Computed values

At the r2SCAN level, the (110) surface of ScPtCu (I4mm) (9.5 Å film) shows an electron work function of 3.88 eV.
According to r2SCAN, Co7Mo3W2Nb (R3m, rhombohedral) has a D(E) averaged from about 0.4 eV below to about 0.4 eV above E_F of 1.050 states/eV per atom, a degree of spin polarisation around E_F of -21.70 % and a maximum atom-resolved spin moment of 1.877 μB.
At the PBEsol+SOC level, substitutional Mn on the Au site (Mn_Au) (next to 9 Au and 3 Sn) in ζ′-SnAu5 (on 1 of 20 sublattice sites) (remark: doubtful) shows a D(E) averaged from about 0.4 eV below to about 0.4 eV above E_F of 0.317 states/eV per atom and a total magnetic moment per cell of 4.652 μB.
According to HSE12s, the (110) surface of Ru2HfGe (Fm-3m, cubic) (film thickness 6.6 Å) (remark: doubtful) has a D(E) averaged from about 0.2 eV below to about 0.2 eV above E_F of 0.493 states/eV per atom.
According to LDA, a neutral Mg vacancy in MgNiIn5 (P4/mmm) (28-atom cell, from the pure elements) (remark: doubtful: it includes the strain energy of another functional's geometry) has an energy of formation of 0.32 eV.
At the r2SCAN level, substitutional Pb on the Tl site (Pb_Tl) (site 1 of 2) in Tl2NaKBr4 (P2/m, monoclinic) (on 1 of 8 sublattice sites) shows an a-axis length of 8.001 angstrom, a b lattice parameter of 4.372 angstrom, a lattice constant c of 8.151 angstrom, a ⟨d_NN⟩ (dopant site, 6-fold coordination) of 3.361 angstrom and a change in average atomic volume of -0.192 %.
At the BEEF-vdW level, Hf substituting for Ti in TiNb2Mo5 (I4/mmm) (1 in 4) (remark: doubtful: it includes the strain energy of another functional's geometry) shows a substitution energy E_sub of 0.25 eV.
At the PBEsol level, the (100) surface of ZnNi2La2 (Immm, orthorhombic) (film thickness 4.3 Å) shows a D(E) averaged from about 0.2 eV below to about 0.2 eV above E_F of 1.228 states/eV per atom.
At the rVV10 level, a sheet of Pt2Se3Te (C2/m) (3 layers) shows a D(E) averaged from about 0.2 eV below to about 0.2 eV above E_F of 0.274 states/eV per atom.
According to HISS, the (11-20) surface of VTi2ZrN4 (R-3m, rhombohedral) (film thickness 6.0 Å) (remark: doubtful: it includes the strain energy of another functional's geometry) has a surface formation energy of 2.70 J/m2.
According to PBEsol+DMFT, the (111) surface of NiCo3 (Pm-3m, cubic) (film thickness 8.0 Å) has a calculated bandgap of 0.00 eV.
At the HSE06 level, the (100) surface of AuMgBa (P4/nmm, tetragonal) (film thickness 13.4 Å) shows an electron work function of 2.82 eV.